Simulation summary

## tetragonal InSc2N3 [I4/mmm]
PBE results
stiffness matrix element C44: 134.3 GPa

## CdSnO3 [R32]
MACE-MPA-0 (machine-learned potential) results
stiffness matrix element C44: 45.91 GPa

## Y2Sc3AlN6 [P3m1]
SevenNet-0+D3(BJ) (machine-learned potential) results
stiffness matrix element C44: 105.6 GPa

## trigonal HfSiC2 [P3m1]
PET-OMAD-S (machine-learned potential) results
stiffness matrix element C44: 22.49 GPa
Poisson's ratio (Hill): 0.349

## rhombohedral InCuSTe [R3m]
PET-OMAD-S (machine-learned potential) results
stiffness matrix element C44: 14.93 GPa
Poisson's ratio (Hill): 0.379
longitudinal wave velocity of the polycrystalline aggregate: 3.716 km s⁻¹
transverse sound velocity v_t of the polycrystalline aggregate: 1.638 km s⁻¹
Debye temperature from elastic constants: 186.9 K

## α-GaLiO2
PBE results
stiffness matrix element C44: 44.75 GPa

## trigonal Ga6PAs5 [P3m1]
MACE-MPA-0+D3(BJ) (machine-learned potential) results
stiffness matrix element C44: 30.00 GPa
Poisson's ratio (Hill): 0.300
Vickers hardness H_V from an empirical formula: 5.476 GPa

## rhombohedral ordered AlP0.5As0.5 [R3m]
PET-OMat-S (machine-learned potential) results
stiffness matrix element C44: 37.73 GPa
Poisson's ratio (Hill): 0.257
Vickers hardness H_V from an empirical formula: 6.440 GPa
longitudinal wave velocity of the polycrystalline aggregate: 6.603 km s⁻¹
transverse sound velocity v_t of the polycrystalline aggregate: 3.774 km s⁻¹
Debye temperature from elastic constants: 444.5 K